{"compound": "WVPd4", "space_group": "P4/mmm", "method": "HISS", "density of electronic states g(E) within roughly 0.2 eV on either side of the Fermi level [states/eV per atom]": 0.632}
{"compound": "potassium silver carbide (KAgC2)", "space_group": "P4/mmm, #123", "method": "r2SCAN", "E_f [eV/atom]": 0.3}
{"compound": "Hf2SnBi3 intermetallic", "space_group": "P-4m2, #115", "method": "r2SCAN", "a-axis lattice constant [Å]": 4.190, "c-axis length [Å]": 8.820, "density [g/cc]": 11.83, "average nearest-neighbor distance ⟨d_NN⟩ [Å]": 3.074, "average distance d_avg from Bi to the 5 nearest atoms [Å]": 3.089}
{"compound": "strontium ruthenium indium oxide (Sr2RuInO6)", "space_group": "Fm-3m, #225", "system": "in the Sr2RuAlO6 lattice", "method": "SevenNet-0 (machine-learned potential)", "remark": "without LO-TO splitting", "top zone-centre optical mode [cm^-1]": 972}
{"compound": "TeAt", "space_group": "P-1", "method": "LDA", "average volume per atom [Å3/atom]": 47}
{"compound": "Li2SSnTe3Zn", "space_group": "Cm, #8", "method": "r2SCAN+SOC", "electron band mass [m₀]": 0.26}
{"compound": "ScIrGa2 intermetallic", "space_group": "Cmcm, #63", "system": "uniaxially strained by -3% along [010]", "method": "PBEsol", "average volume per atom [Å3/atom]": 16}
{"compound": "CrWCu8", "space_group": "P2/m", "method": "vdW-DF3-opt1", "remark": "doubtful: the cell and its end members may not have kept one structure", "ΔE_mix vs. R-3m WCu4 and R-3m CrCu4 [meV per atom]": -12.17}
{"compound": "AgGaSTe", "space_group": "I212121, #24", "method": "PBEsol", "average volume per atom [Å3/atom]": 25}
{"compound": "RbKZnSn", "space_group": "P21/m", "method": "HSE06", "lowest ω_opt(Γ) (< 0 if imaginary) [cm^-1]": 43.34}
{"compound": "PtAu3 intermetallic", "space_group": "P4/mmm, #123", "method": "HSE06", "average volume per atom [Å3/atom]": 17}
{"compound": "IrAl5 intermetallic", "space_group": "Pmmm, #47", "method": "r2SCAN", "average volume per atom [Å3/atom]": 15}
{"compound": "GeHfO8Si2", "space_group": "Cmmm, #65", "method": "PBEsol", "E_f [eV/atom]": -2.6}
{"compound": "ordered GeS0.5Te0.5", "space_group": "I-42d, #122", "method": "HSE06", "density of electronic states g(E) within roughly 0.2 eV on either side of the Fermi level [states/eV per atom]": 0.302}
{"compound": "ReAlPb", "space_group": "P4/nmm", "method": "PBEsol", "remark": "without LO-TO splitting", "top zone-centre optical mode [cm^-1]": 358}
{"compound": "LaAuAl", "space_group": "Imm2", "system": "on the lattice of LaZnAl", "method": "r2SCAN", "electron-phonon interaction constant lambda": 0.355, "electronic mean free path ℓ at 300 K [nm]": 5.564}
{"compound": "strontium silver selenide (SrAg2Se2)", "space_group": "P-3m1, #164", "method": "LDA", "average volume per atom [Å3/atom]": 23}
{"compound": "Al4As2NSb", "space_group": "I-4, #82", "method": "BEEF-vdW", "calculated VBM–CBM gap [eV]": 0.2}
{"compound": "Rb2PtSe2", "space_group": "Immm", "method": "PBEsol", "average volume per atom [Å3/atom]": 29}
{"compound": "HfVP", "space_group": "P-62m", "method": "MACE-MPA-0 (machine-learned potential)", "G_VRH [GPa]": 109.6, "VRH Young's modulus [GPa]": 276.1, "stiffness matrix element C11 [GPa]": 317.9, "stiffness matrix element C12 [GPa]": 118.6, "stiffness matrix element C13 [GPa]": 133.7, "stiffness matrix element C33 [GPa]": 316.2}
{"compound": "TaIrCoAl intermetallic", "space_group": "R3m, #160", "method": "MS1", "magnetic moment [Bohr magnetons per atom]": 0.0}
{"compound": "zirconium niobium ruthenium carbide (ZrNbRuC)", "space_group": "P63mc, #186", "method": "LDA", "average volume per atom [Å3/atom]": 14}
{"compound": "PdCuZn2 intermetallic", "space_group": "Pmmn, #59", "method": "HSE06", "E_f [eV/atom]": -0.4}
{"compound": "hafnium titanium oxide (Hf2Ti2O)", "space_group": "P4/mmm, #123", "system": "+2% [110] uniaxial strain, lateral dimensions fixed", "method": "PBEsol", "density of electronic states g(E) within roughly 0.2 eV on either side of the Fermi level [states/eV per atom]": 0.849, "strain energy [meV per atom]": 4.981, "uniaxial stress σ (positive in tension) [GPa]": 5.142}